With r²SCAN, we obtain for the (11-21) face of PdPrZn [No. 189] an E_surf of 1.04 J m⁻².
With r²SCAN, we obtain for the (01-11) face of Ca2Ga2Zn15 [No. 166] an E_surf of 1.01 J m⁻².
Calculations on the (110) face of Ag2HgS2SnTe2 [No. 1] with r2SCAN+rVV10 (remark: perhaps lowered by a distortion) yield an E_surf of 0.35 J m⁻².
With r2SCAN+rVV10, we obtain for the (102) surface of Al2SbP [I-42d] an E_surf of 0.91 J m⁻².
Calculations on the (114) face of Ga16Ge8S7Se [No. 82] with r²SCAN yield an E_surf of 0.72 J m⁻².
With r2SCAN+rVV10, we obtain for the (111) face of cubic cesium silver bismuth chloride an E_surf of 0.28 J m⁻².
With r²SCAN, we obtain for the (001) face of B16Nb15Y [No. 35] an E_surf of 2.72 J m⁻².
Calculations on the (221) face of Ni2RuTa [No. 123] with r²SCAN yield an E_surf of 2.87 J m⁻².
Calculations on the (311) surface of Pd5Se8 [F-43m] with r2SCAN+rVV10 yield an E_surf of 0.64 J m⁻².
Calculations on the (111) surface of SrIn2S4 [Pnma] with r2SCAN+rVV10 yield an E_surf of 0.78 J m⁻².
With r²SCAN, we obtain for the (10-11) face of Al9Co8Ti13 [No. 160] an E_surf of 2.21 J m⁻².
With r²SCAN, we obtain for the (20-1) face of AlSrZn [No. 12] an E_surf of 0.56 J m⁻².